DFT results

r2SCAN gives the (010) facet of LiYMo$_{2}$O$_{8}$ (lithium yttrium molybdate) [P$\bar{1}$, No. 2] a surface energy of 0.45 J/m2. r2SCAN predicts that the (10-12) surface of SrCrReO6 [P312] (remark: may be polar) has a surface energy of 0.94 J/m2. r2SCAN gives ZrFe$_{4}$Al(210) surface [F$\bar{4}$3m, No. 216] a surface energy of 2.22 J/m2. r2SCAN predicts that YAsP$_{4}$(10$\bar{1}$) surface [P2$_{1}$/m, No. 11] has a surface energy of 0.77 J/m2. r2SCAN gives the (112) facet of Nb$_{5}$Si$_{3}$ (pentaniobium trisilicide) [I4/mcm, No. 140] a surface energy of 2.40 J/m2. r2SCAN gives the (100) surface of BaNb2O6 [Pbam] a surface energy of 0.77 J/m2. r2SCAN+rVV10 gives the (101) surface of KLi2As [Pmmn] a surface energy of 0.49 J/m2. r2SCAN+rVV10 gives AsTeSe$_{3}$(013) surface [P2$_{1}$/m, No. 11] (remark: perhaps lowered by a distortion) a surface energy of 0.16 J/m2. r2SCAN+rVV10 predicts that Hg$_{2}$Cd$_{2}$ZnSe$_{5}$(001) surface [I$\bar{4}$m2, No. 119] has a surface energy of 0.25 J/m2. r2SCAN gives the (110) surface of KSH [P21/m] a surface energy of 0.14 J/m2. r2SCAN predicts that CeV$_{2}$O$_{5}$(101) surface [Pbam, No. 55] has a surface energy of 1.16 J/m2. r2SCAN gives the (100) surface of Ag5Al3 [C2/m] a surface energy of 0.89 J/m2. r2SCAN+rVV10 gives the (102) facet of S (sulfur) [Pnnm, No. 58] a surface energy of 0.14 J/m2. r2SCAN predicts that Ag$_{2}$InAlSe$_{2}$S$_{2}$(110) surface [C2, No. 5] has a surface energy of 0.40 J/m2. r2SCAN+rVV10 gives ZrOTe(001) surface [P4/nmm, No. 129] a surface energy of 0.19 J/m2. r2SCAN predicts that Cd$_{5}$OS$_{4}$(312) surface [I$\bar{4}$, No. 82] has a surface energy of 0.51 J/m2.